Simulation summary

[r2SCAN on r2SCAN+rVV10 geometries] amorphous HfO2 with 6.7 OH per nm², surface Hf atom (bonded to 6 O, and to Cl of the adsorbate; 1.4 Å below the adsorbate-free surface's top heavy atom) beside intact adsorbed NbCl5, coverage 0.84 per nm² (remark: one small patch, and a learned potential made the glass; a bond of the surface opens): ground-state Bader charge of Hf = 2.65 e, q_Bader(Hf) with the core hole (hole charge included) = 2.78 e